First-principles data

[GGA-PBE] LaCuTeSe in P2_1/c: density = 6.70 g/cm³, energy above competing phases = -6 meV/atom, cohesive energy = 4.42 eV/atom